crystal & symmetry & system & functional & work function [eV] \\
\hline
SnSeTe & P3m1 & (11-20) face, d_slab = 10.3 Å & GGA-PBE & 4.8 \\